DFT results

According to MACE-MPA-0 (machine-learned potential), niobium indium carbide MAX phase has a volume of 16.3 Å³ per atom.

At the MACE-MPA-0 (machine-learned potential) level, ReW$_{3}$ (space group P4$_{2}$/mmc, #131) shows a bulk modulus of 327 GPa.

At the PBEsol level, ordered Ga$_{0.5}$Al$_{0.5}$As (space group P3m1, #156) (remark: without LO-TO splitting) shows a highest zone-center phonon frequency of 354 cm⁻¹.

According to PBEsol, Al$_{3}$AsP$_{2}$ (space group Imm2, #44) has a bulk modulus of 82 GPa.